DFT results

Within DFT (LDA), neutral rhenium on the selenium site (site 4 of 4) in Nb₂ReSe₈W (space group #25) (24-atom cell, from the pure elements) (remark: doubtful: it includes the strain energy of another functional's geometry) is found to have a formation energy of 4.54 eV.
Sb_Ga^{0} (site 3 of 7) in rhombohedral AlAs7Ga7Sb (space group R3m) (48-atom supercell, referenced to the pure elements) was studied in SevenNet-0+D3(BJ) (machine-learned potential), where its formation energy equals 1.37 eV.
V_Ta^{0} (next to 8 W) in tetragonal NbTa4W11 (space group P-4m2) (32-atom supercell, referenced to the pure elements) was studied in SG4 (remark: doubtful: it includes the strain energy of another functional's geometry), where its formation energy equals 4.92 eV.
Within DFT-PBEsol, v_Sn^{0} (site 1 of 3) in tetragonal Ag3CuLa2Sn4 (space group P-4m2) (30-atom supercell, referenced to the pure elements) (remark: doubtful) is found to have a formation energy of 1.30 eV.
Within MACE-MPA-0 (machine-learned potential), Si_Ni^{0} in orthorhombic NiSi3Sr2 (space group Pmm2) (24-atom supercell, referenced to the pure elements) is found to have a formation energy of 0.35 eV.
N_i^{0} in trigonal CNNbZr (space group P3m1) (36-atom supercell, referenced to the pure elements) was studied in PET-MAD-S 1.6 (machine-learned potential), where its formation energy equals 2.90 eV.
V_P^{0} (site 5 of 5) in trigonal Al4AsIn2P5 (space group P3m1) (48-atom supercell, referenced to the pure elements) was studied in DFT-PBEsol (remark: doubtful), where its formation energy equals 2.39 eV.
A neutral Si-on-Zr antisite in Zr2Al2Si2C5 (space group R-3m) (33-atom cell, from the pure elements) was studied in LAK (remark: doubtful: it includes the strain energy of another functional's geometry), where its formation energy equals 3.93 eV.
V_Br^{0} in rhombohedral Br6Hg2KNa (space group R-3) (40-atom supercell, referenced to the pure elements) was studied in DFT (r2SCAN), where its formation energy equals 2.23 eV.
Within DFT-PBEsol, a neutral Sc vacancy (9-fold site) in Sc5Co2As (space group Fmmm) (32-atom cell, from the pure elements) is found to have a formation energy of 1.79 eV.
V_O^{0} (site 3 of 3) in monoclinic NiO3Si (space group C2/c) (40-atom supercell, referenced to the pure elements) was studied in r2SCAN+rVV10 (remark: doubtful: it includes the strain energy of another functional's geometry), where its formation energy equals 5.90 eV.
Within vdW-DF-C09, v_Nb^{0} (next to 6 N) in hexagonal CNNb2 (space group P-6m2) (32-atom supercell, referenced to the pure elements) (remark: doubtful: it includes the strain energy of another functional's geometry) is found to have a formation energy of 3.84 eV.
Y_In^{0} (9-fold site) in trigonal In5PdY3 (space group P31m) (27-atom supercell, referenced to the pure elements) was studied in PET-OMAD-S (machine-learned potential), where its formation energy equals 2.36 eV.
Within SOGGA11, v_W^{0} (site 3 of 3) in tetragonal TaW7 (space group P-4m2) (32-atom simulation cell, W-rich chemical potentials) (remark: doubtful: it includes the strain energy of another functional's geometry) is found to have a formation energy of 3.30 eV.
In_Zr^{0} (site 2 of 2) in hexagonal InZr3 (space group P6_3/mmc) (32-atom simulation cell, Zr-rich chemical potentials) was studied in hybrid DFT (HSE06) (remark: doubtful: it includes the strain energy of another functional's geometry), where its formation energy equals 0.94 eV.
Within DFT (r2SCAN), v_Cu^{0} in monoclinic AuCu4 (space group C2/m) (30-atom simulation cell, Au-rich chemical potentials) is found to have a formation energy of 0.85 eV.